DFT results

gaseous YCl3(CO) (name: carbonyltrichloroyttrium) was studied in B2GP-PLYP-D3(BJ)//ωB97X-D3(BJ) (remark: not checked against measurements), where its IP_vert equals 11.09 eV, its first adiabatic ionization energy equals 10.36 eV, its vertical electron affinity EA_v equals 0.74 eV, its adiabatic electron affinity E_ea equals 1.79 eV and its vertical detachment energy of the anion equals 2.50 eV.

Within r2SCAN-D4//ωB97X-D3(BJ), gaseous BEtCl (name: chloro(ethyl)boron) (remark: not checked against measurements) is found to have an IP_vert of 7.97 eV, a vertical electron affinity EA_v of -0.12 eV, an adiabatic electron affinity E_ea of 0.45 eV and a vertical detachment energy of the anion of 0.93 eV.